Computed values

| crystal | symmetry | system | theory | remark | result |
|---|---|---|---|---|---|
| CO adsorbed on amorphous Si3N4 with 4.3 NH2 and 4.3 NH per nm² | - | coverage 0.86 per nm², reacted: its C on 1 N and 1 Si, inserted into a surface bond, and in the surface 1 Si-N bond opened | RPBE-D3//r2SCAN+rVV10 | not checked against measurements; one small patch, and a learned potential made the glass; the surface is metastable, as it has a lower form; other products may be lower | reactive adsorption energy from the gas (negative if exothermic) -0.76 eV |
| rhombohedral aluminium fluoride | - | interstitial C atom | DD-RSH-CAM | a lower state may be missing; the guest may have taken a host atom's site; a further charge may be stable; this method missed its lab check | highest stable charge 4 e |
| gaseous CoOF⁺ | - | quartet, cation of: fluorooxocobalt | B2GP-PLYP-D3(BJ)//ωB97X-D3(BJ) | the doublet is spin-contaminated, so the true gap may differ much; a ground state's spin is unsure | electronic energy of the doublet relative to the quartet 0.01 eV |
| amorphous InGaZnO_x (In/Ga/Zn molar ratio 1/3/6) | - | Zn atom (bonded to 3 O at 1.83 to 1.90 Å), pristine, quenched model 3 | r2SCAN with semicore states | such values missed their lab check; a learned potential made the glass | quadrupole coupling C_Q of ⁶⁷Zn 58.1 MHz |
| Ti(CH3)Cp2 adsorbed on Si-terminated C49-TiSi2(021) (axes a < c < b) | - | - | r2SCAN+rVV10//rev-vdW-DF2 | the same calculation in rev-vdW-DF2 missed its lab check; some starts fell apart, so it may be short-lived | formation energy (against Ti(s), CH4(g) and H2(g)) 10.82 eV |
| isolated neutral Zn–Ir atom pair | - | CM-frame energies, classical scattering off the repulsive wall of the lowest electronic state found | scalar-relativistic ωB97M-V | not checked against measurements | momentum-transfer cross section (at 100 eV) 4.45 Å²; momentum-transfer cross section (at 300 eV) 2.86 Å²; momentum-transfer cross section (at 1000 eV) 1.64 Å²; momentum-transfer cross section (at 3000 eV) 0.930 Å² |
| gas-phase dissociative electron attachment e⁻ + Nb(OMe) → Nb + OCH3⁻ | - | - | ωB97M-V//ωB97X-D3(BJ) | not checked against measurements | thermochemical threshold energy at 0 K 2.67 eV |
| gaseous Cu(acac)(PF3)⁺ | - | doublet, cation of: (acetylacetonato)(trifluorophosphine)copper | ωB97X-D3(BJ) | - | zero-point energy 3.317 eV |
| 5-layer stack of MoS2 in AbA BcB CbC BcB AbA stacking | - | stacking sequence read from the bottom up, capital letters denote anions | optB86b-vdW | not checked against measurements | valence band maximum relative to the vacuum above -5.463 eV; conduction band minimum relative to the vacuum above -4.486 eV |
| Co(acac)2 adsorbed on Co/Si-terminated CoSi(100) | - | acac: acetylacetonate | optB88-vdW//rev-vdW-DF2 | the same calculation in rev-vdW-DF2 missed its lab check | adsorption energy (negative if bound) -3.03 eV; formation energy (against Co(s), CH4(g), H2O(g) and H2(g)) 7.93 eV |
| zinc-blende SiGe | F-43m | vacancy of Ge next to a vacancy of Si, an ordered alloy, charge -3, spin 1/2, about C1 symmetry, nucleus: Si with 4 Ge at 2.41 to 2.45 Å, 5.57 Å from the atom with the most spin | r2SCAN on HSE06 geometries | sensitive to the k-mesh; rough, as it's sensitive to the k-mesh; the isotropic part lacks core polarization | isotropic ²⁹Si hyperfine coupling a -28.1 MHz; axial ²⁹Si hyperfine coupling b (A∥ = a + 2b) -3.55 MHz |
| OH/H-terminated Si(100)-(2×1) (one of each per dimer, all OH on the same side of the dimer row) | - | C atom (in C3H6O2; bonded to 2 O and C, and to Si of the surface) of reacted EtCOOH (inserted into a surface Si-Si bond), surface concentration Γ = 0.85 nm⁻² | r2SCAN ΔSCF on r2SCAN+rVV10 geometries | other products may be lower | core-level C 1s binding energy (from the vacuum level of the adsorbate-free surface, calibrated to one measured line) 291.71 eV |
| wurtzite-type AlN substituted with zinc on 18.8% of the cation sites and compensating nitrogen vacancies on 6.25% of the nitrogen sites | - | σ = 0, Al<sub>39</sub>Zn<sub>9</sub>N<sub>45</sub> SQS (one configuration), homogeneous P reversal, wurtzite → h-BN-like → inverted wurtzite | DFT (LDA) | not checked against measurements | switching barrier 152.3 meV per formula unit; energy of the reversed state relative to the start, with the dopants left in place 19.1 meV per formula unit |
| SiO<sub>2</sub>/Si(110) stack | - | O atom (bonded to 2 Si at 1.58 to 1.80 Å with an angle of 132°; 0.0 Å from the defect's centre; 5.8 Å into the amorphous SiO2 from the interface) at an O dangling bond (backed by one Si) (charge -1; 5.8 Å into the amorphous SiO2 from the interface) in a stack | r2SCAN ΔSCF on HSE06 geometries | atoms' shifts narrowly missed their lab check; one small model of the interface; atoms move off their sites | core-level O 1s binding-energy shift (relative to the mean line inside the amorphous SiO2 without the defect) -2.51 eV |
| amorphous HfO<sub>2</sub> surface with an OH density of 6.7 nm⁻² | - | (cyclopentadienyl)tris(dimethylamido)hafnium adsorbed on a full inhibitor layer of butyl(dimethylamino)dimethylsilane (bound by SiMe2(nBu)(NMe2) + H* → SiC6H15* + C2H7N; 2.5 per nm²), in-plane cell area 1.19 nm² | r2SCAN+rVV10 | not checked against measurements; one patch of a glass that a learned potential made | molecular adsorption energy (negative if bound) -0.75 eV |
| V_O in a-In-Zn-O (In:Zn = 1:5) | - | - | HSE06 (relaxed in HSE06) | a learned potential made the glass; not checked against measurements | standard deviation over samples of the long-range migration barrier from the deepest site (charge +2) 0.25 eV |
| the reaction MoO2Br2* + Zn* → MoO2Br* + ZnBr* on Mo(110) | - | - | r2SCAN+rVV10//rev-vdW-DF2 | the same calculation in rev-vdW-DF2 missed its lab check; only an estimate, as no saddle converged | activation barrier from the separately adsorbed reactants 1.54 eV |
| amorphous SiO<sub>2</sub> surface with an OH density of 4.1 nm⁻² | - | reaction O-H* + Hf(NMe2)4 → O-Hf(NMe2)3* + HNMe2 (Hf(NMe2)4 = tetrakis(dimethylamido)hafnium) at a full inhibitor layer of pivalic acid (bound by tBuCOOH + OH* → C5H9O2* + H2O; 2.8 per nm²), less one molecule per cell,, in-plane cell area 1.45 nm² | HSE06-D3(BJ)//r2SCAN+rVV10 | not checked against measurements; from a constrained structure, not a true saddle; one patch of a glass that a learned potential made; the slab has a lower form; the true top may be higher | transition-state energy (relative to the separated reactants) -0.59 eV; activation barrier (from the adsorbed state) 0.42 eV |
| the gas-phase dissociative ionization e⁻ + In(SiH3)3 → In(SiH3)2 + SiH3⁺ + 2 e⁻ | - | - | B2GP-PLYP-D3(BJ)//ωB97X-D3(BJ) | not checked against measurements | thermochemical threshold energy at 0 K 10.60 eV |
| gaseous VMe2 | - | name: dimethylvanadium | binary-encounter-Bethe (BEB) theory on Hartree-Fock orbitals with an ωB97M-V threshold | not checked against measurements; Hartree-Fock's electronic state may differ from DFT's | electron-impact ionization rate coefficient (Maxwellian electrons, kT = 2 eV) 5.5e-16 m³/s; electron-impact ionization rate coefficient (Maxwellian electrons, kT = 3 eV) 3.4e-15 m³/s; electron-impact ionization rate coefficient (Maxwellian electrons, kT = 5 eV) 1.8e-14 m³/s; electron-impact ionization rate coefficient (Maxwellian electrons, kT = 10 eV) 8.3e-14 m³/s |
| gaseous ZnEt(nBu) | - | name: butyl(ethyl)zinc | ωB97M-V without VV10//ωB97X-D3(BJ) | - | dipole moment 0.24 D |
| gaseous GeMe3(OMe) | - | name: methoxytrimethylgermane | B2GP-PLYP-D3(BJ)//ωB97X-D3(BJ) | not checked against measurements | vertical ionization energy 9.53 eV; adiabatic ionization energy 8.98 eV |
| reduced-density amorphous InGaZnO<sub>4</sub> (ρ = 5.53 g cm⁻³) | - | Zn atom (bonded to 4 O; 3.43 Å from the defect) at an O vacancy holding two H (charge 0; as two H on metals; the missing O was bonded to 1 In, 1 Ga and 1 Zn; nearest metals Zn at 2.6 Å, In at 2.6 Å, Ga at 2.7 Å, Zn at 2.9 Å and Zn at 3.2 Å) | DFT-r2SCAN | not checked against measurements; a learned potential made the glass; with the core hole its sign may differ | initial-state Zn 1s binding-energy shift (relative to its element's mean in the defect-free film) 0.15 eV; initial-state Zn 1s binding-energy shift (relative to the same atom without the defect) 0.02 eV |
| alpha-GeTe | R3m | Co on Ge's site | DFT-HSE06 | this method missed its lab check | highest stable charge 0.00 e; lowest stable charge -1 e |